Computed values

With r2SCAN+U, we obtain for triclinic CrVO3 (P1, no. 1) an effective mass of electrons of 9.80 m₀.
With r2SCAN+U, we obtain for monoclinic Ba2Bi2CuMgF14 (C2/c, no. 15) a V_zz(Ba) of 7.31 ×10²¹ V/m², a (V_xx − V_yy)/V_zz at the Ba site of 0.39, an abs(C_Q) for Ba of 41.7 MHz, a highest Ba NQR frequency of 21.4 MHz, a V_zz(Bi) of -16.1 ×10²¹ V/m² and a (V_xx − V_yy)/V_zz at the Bi site of 0.72.
Calculations on rhombohedral Na6PtGe2 (R-3m, no. 166) with r2SCAN yield a DOS at E_F of 0.20 per eV per atom.
With r2SCAN, we obtain for tetragonal BaCuGa6 (P4/mmm, no. 123) an Im ε_inter at ħω = 3 eV of 20 and an Im ε_inter at ħω = 5 eV of 5.5.